First-principles data

- a free-standing (111) film of 8 cation layers cut from monoclinic (P21/c) ZrO2, with 4 H2O taken up on each face per 49 Å² cell: one-shot HSE06 on r2SCAN+rVV10 orbitals and geometries (remark: not checked against measurements; sensitive to the arrangement of H; the k-mesh can miss a band edge) electron affinity (from the bulk band edge, mean of both faces) 1.83 eV